First-principles data

Crystal, Space group, Method, Heat of formation [eV per atom]
MoCo2B4, Immm, r²SCAN, -0.34
Zr2Ni5Rh, Pbam, r²SCAN, -0.49
FrBiO3, R-3, r²SCAN, -1.19
CsLiIrF6, P312, r²SCAN, -2.38
WMnIr6, P4/mmm, r²SCAN, -0.34
Ag12Au3Sn, P4/mmm, r²SCAN, -0.03
Hf2Ir2Al, Immm, r²SCAN, -0.95
Rb3PrTm2Te6, C2/m, r2SCAN+rVV10, -1.63
Rb6NbI12, R-3, r2SCAN+rVV10, -1.11
Au2Si, C2/m, r²SCAN, 0.06
LaYPt2, Amm2, r²SCAN, -1.29
Li3Ba2HgSb4, P-4m2, r2SCAN+rVV10, -0.89